Calculated properties

Rh4Ni3PtGe4 in P-43m, at 6 GPa by r2SCAN+SOC → volume 14.3 Å³/atom
Ge3H10Cl2N2O4 in P-1 by MACE-MPA-0+D3(BJ) (machine-learned potential) → volume 12.3 Å³/atom